First-principles data

Within r2SCAN, Mn2CuBi2 [P-6m2, no. 187] is found to have a magnetization M of 1.61 μB/atom.

Within r2SCAN, TiTaVO6 [P-42_1m, no. 113] (remark: the magnetic order is undecided) is found to have a magnetization M of 0.22 μB/atom.

Within r2SCAN, Ho2NiGe6 [Amm2, no. 38] (remark: 4f moments left out) is found to have a magnetization M of 0.00 μB/atom.

indium(III) sulfide (In2S3) [Cm, no. 8] was studied in r2SCAN, where its magnetization M equals 0.00 μB/atom.

AlCr2Te4 [Fd-3m, no. 227] was studied in r2SCAN, where its magnetization M equals 0.99 μB/atom.

SrYTiN3 [C2/c, no. 15] was studied in r2SCAN, where its magnetization M equals 0.00 μB/atom.

SiSF8 [R3m, no. 160] was studied in rev-vdW-DF2, where its magnetization M equals 0.00 μB/atom.

CuAgSi [P6_3/mmc, no. 194] was studied in r2SCAN, where its magnetization M equals 0.00 μB/atom.

KGa2VO6 [I4_1/a, no. 88] was studied in r2SCAN+U, where its magnetization M equals 0.00 μB/atom.

Within r2SCAN, Tl2PbScIn3S8 [C2/m, no. 12] is found to have a magnetization M of 0.00 μB/atom.

Ni3GeTe2 [P6_3/mmc, no. 194] was studied in r2SCAN+rVV10, where its magnetization M equals 0.00 μB/atom.

SnTa2MoSe3S3 [P3m1, no. 156] was studied in r2SCAN, where its magnetization M equals 0.00 μB/atom.

SrGe2O5 [C2/c, no. 15] was studied in r2SCAN, where its magnetization M equals 0.00 μB/atom.

Within r2SCAN, Ta8W [I4/mmm] is found to have a magnetization M of 0.00 μB/atom.

Ca3Zn4ON4 [R-3m, no. 166] was studied in r2SCAN, where its magnetization M equals 0.00 μB/atom.

ordered Ga0.8Al0.2 [I4/m, no. 87] was studied in PBEsol, where its magnetization M equals 0.00 μB/atom.

Within r2SCAN+U, CoCr(BO3)2 [R-3, no. 148] is found to have a magnetization M of 0.00 μB/atom.

Ca8MnGe [P4/nmm, no. 129] was studied in r2SCAN, where its magnetization M equals 0.00 μB/atom.

Sc2Be4C5 [C2/m] was studied in r2SCAN, where its magnetization M equals 0.00 μB/atom.

Within r2SCAN, Lu2CrThO8 [P-42m, no. 111] is found to have a magnetization M of 0.00 μB/atom.

Within r2SCAN, NaPb2LaSnSe5 [P1] is found to have a magnetization M of 0.00 μB/atom.

Within r2SCAN, Nb2RuS6 [Cm, no. 8] is found to have a magnetization M of 0.00 μB/atom.

Ti2RuRh [Fm-3m, no. 225] was studied in PBEsol, where its magnetization M equals 0.00 μB/atom.

InGe3As3Se [F222, no. 22] was studied in HSE06, where its magnetization M equals 0.00 μB/atom.